HSE06 run on baddeleyite-type hafnium dioxide, F_O-Lu_Hf associate, most stable geometry for each charge state (remark: the supercell may bias an open shell's anisotropy; not checked against measurements) finished: biaxial strain coefficient of the formation energy ((001) plane, tensile strain positive) in charge state -1, Fermi energy at the valence-band maximum = -129 meV/%, slope of defect formation energy vs. tensile strain, uniaxial stress along [100], charge -1, Fermi level at the valence band edge = -96 meV/%
DD-r2SCAN run on alpha-aluminium oxide, Ca_Al-N_O associate, most stable geometry for each charge state (remark: the supercell may bias an open shell's anisotropy; not checked against measurements) finished: biaxial strain coefficient of the formation energy ((001) plane, tensile strain positive) in charge state -1, Fermi energy at the valence-band maximum = -567 meV/%, strain derivative of the defect formation energy for uniaxial stress along [100] (tensile strain positive), charge state -1, EF at the VBM, minimum over defect orientations = -202 meV/%, maximum strain derivative of the defect formation energy over orientations, uniaxial tension along [100], charge state -1, Fermi level at the VBM = -199 meV/%
r2SCAN run on cassiterite (stannic oxide), Al_Sn-Al_Sn associate, most stable geometry for each charge state (remark: the supercell may bias an open shell's anisotropy; not checked against measurements) finished: biaxial strain coefficient of the formation energy ((001) plane, tensile strain positive) in charge state -1, Fermi energy at the valence-band maximum = 161 meV/%, slope of defect formation energy vs. tensile strain, uniaxial stress along [100], charge -1, Fermi level at the valence band edge = 32 meV/%
r2SCAN run on β-silicon nitride, C_Si-Ge_Si associate, most stable geometry for each charge state (remark: the supercell may bias an open shell's anisotropy; not checked against measurements) finished: biaxial strain coefficient of the formation energy ((001) plane, tensile strain positive) in charge state -1, Fermi energy at the valence-band maximum = 135 meV/%, strain derivative of the defect formation energy for uniaxial stress along [100] (tensile strain positive), charge state -1, EF at the VBM, minimum over defect orientations = 19 meV/%, maximum strain derivative of the defect formation energy over orientations, uniaxial tension along [100], charge state -1, Fermi level at the VBM = 75 meV/%
HSEsol run on monoclinic ZrO2 [P21/c], F on O's site next to Sc on Zr's site, in its lowest form at each charge (remark: the supercell may bias an open shell's anisotropy; not checked against measurements) finished: biaxial strain coefficient of the formation energy ((001) plane, tensile strain positive) in charge state +1, Fermi energy at the valence-band maximum = 9 meV/%, slope of defect formation energy vs. tensile strain, uniaxial stress along [100], charge +1, Fermi level at the valence band edge = 17 meV/%
HSE06 run on low quartz (silicon dioxide), C_O-Ge_Si associate, most stable geometry for each charge state (remark: the supercell may bias an open shell's anisotropy; not checked against measurements) finished: biaxial strain coefficient of the formation energy ((001) plane, tensile strain positive) in charge state -1, Fermi energy at the valence-band maximum = -51 meV/%, strain derivative of the defect formation energy for uniaxial stress along [100] (tensile strain positive), charge state -1, EF at the VBM, minimum over defect orientations = -42 meV/%, maximum strain derivative of the defect formation energy over orientations, uniaxial tension along [100], charge state -1, Fermi level at the VBM = -15 meV/%